DFT results

CdZnTeSe [Cc]; DFT-r2SCAN; Eg (r2SCAN, no SOC) 1.34 eV
Ca2Ga5Rh3 [Ibam]; DFT-r2SCAN; width of the hyperbolic frequency range 0.00 eV; interband ε2 averaged over 800–2500 nm 35
CuGe2La2Pt [P-6m2]; DFT-r2SCAN; interband ε2 at 3 eV 10; interband ε2 at 5 eV 7.8
DyCoIn5 [P4/mmm]; DFT-r2SCAN; G 41.8 GPa; E-modulus 106 GPa; Poisson's ratio (μ) 0.27; density 8.63 g/cm3; bulk modulus of elasticity 77.8 GPa; universal elastic anisotropy (AU) 0.06
As2Pt5 [C2/c]; DFT-r2SCAN; Pt–As nearest-neighbor distance 2.43 Å
La2PtSi3 [P6/mmm]; DFT-r2SCAN; Bader volume averaged over La sites 22.0 Å³; Bader volume averaged over Pt sites 27.2 Å³; Bader volume averaged over Si sites 20.3 Å³
CuRu2Y6 [Immm]; DFT-r2SCAN; Y 4d partial density of states at the Fermi level per eV per Y atom 0.84; Ru 4d partial density of states at the Fermi level per eV per Ru atom 0.45; Cu 3d partial density of states at the Fermi level per eV per Cu atom 0.11
FePt2V [Pmmn]; DFT-r2SCAN; bulk modulus K 208 GPa
BaYAgS3 [Cmcm]; DFT-r2SCAN; Bader volume averaged over Ag sites 19.0 Å³; Bader volume averaged over Ba sites 26.4 Å³; Bader volume averaged over Y sites 14.5 Å³; Bader volume averaged over S sites 28.9 Å³
Cs3Ag2PdCl9 [P-3m1]; r²SCAN+rVV10; ρλ along the worst axis 90.7 ×10⁻¹⁶ Ω m²
ordered ZnSn0.5Ge0.5N2 [Pmn21]; DFT-r2SCAN; G 84.6 GPa; E-modulus 217 GPa; Poisson's ratio (μ) 0.29; density 6.36 g/cm3; bulk modulus of elasticity 169 GPa; universal elastic anisotropy (AU) 0.19
CeK3S6U2 [C2/m]; DFT-HSE06; computed Eg (direct) 0.79 eV
Ba6IrS2Br3 [C2/m]; r²SCAN+rVV10; number of electrons in occupied 5p states per Ba atom 5.9; barycentre of the filled part of the Ba 5p band referenced to the Fermi energy -14.70 eV; number of electrons in occupied 5d states per Ir atom 8.8; barycentre of the filled part of the Ir 5d band referenced to the Fermi energy -2.35 eV; number of electrons in occupied 3p states per S atom 5.4; barycentre of the filled part of the S 3p band referenced to the Fermi energy -4.05 eV
Au3CuSr4 [Pmm2]; DFT-r2SCAN; plasma frequency ωp 3.97 eV; vF,rms 5.39 ×10⁵ m/s; ρ0λ product 19.2 ×10⁻¹⁶ Ω m²; smallest principal plasma frequency 3.11 eV; maximum Drude plasma frequency 4.73 eV; figure of merit ρλ along the optimal transport axis 14.6 ×10⁻¹⁶ Ω m²
Ag3Ba2Sn [Fmmm]; DFT-r2SCAN; number of electrons in occupied 5p states per Ba atom 6.0; barycentre of the filled part of the Ba 5p band referenced to the Fermi energy -13.90 eV; number of electrons in occupied 4d states per Ag atom 9.9; barycentre of the filled part of the Ag 4d band referenced to the Fermi energy -4.69 eV; number of electrons in occupied 5s states per Sn atom 1.7; barycentre of the filled part of the Sn 5s band referenced to the Fermi energy -6.90 eV
AsGaGeS [P3m1]; r²SCAN+rVV10; Ga–S nearest-neighbor distance 2.36 Å; Ge–As nearest-neighbor distance 2.42 Å